Computed values

Calculations on one H2O molecule in TiSi2O6 in non-crystalline form (at one cell's bottleneck, in a ring of 4 Ti, 5 Si and 9 O atoms, centred 1.92 Å from the nearest atom of the undisturbed glass, closest contact H to O 2.21 Å) with r2SCAN on r2SCAN+rVV10 geometries (remark: not checked against measurements; a learned potential made the glass; a lower path may be missing) yield an energy barrier for permeation from the gas phase to the highest saddle point on the most favourable path through the glass of 0.13 eV and an E_TS − E_min for diffusion (TS: highest point of the easiest path through the glass, min: lowest-energy site) of 1.34 eV.